Simulation summary

When Cl substituting for Cu at the coincidence interface of Al-terminated θ-CuAl2(001) with Ti(0001) (A = 1.08 nm² per solute, coincidence lattice of 3:15 surface meshes, azimuthal rotation 15°, Ti strained by 0.1% and -3.6%) is calculated with DFT (r2SCAN) (remark: not checked against measurements; an idealized interface, with no sites tried inside the Ti; the partner has distorted; may depend strongly on the coverage; the host has moments that may be an artifact; the interface was relaxed in a higher electronic state; the conductor would break within itself first; the fracture surfaces are metastable), the free-surface segregation energy from its most stable form, off the lattice sites beside an empty Cu site, in bulk CuAl2 (negative if bound) (solute on the CuAl2 fracture surface) is -3.13 eV.